Calculated properties

| Compound | System | Theory | d(Mn–O) [Å] | d(Mn–Cl) [Å] | Angle Cl-Mn-O [°] |
|---|---|---|---|---|---|
| gaseous MnOCl | name: chlorooxomanganese | ωB97X-D3(BJ) | 1.777 | 2.186 | 180 |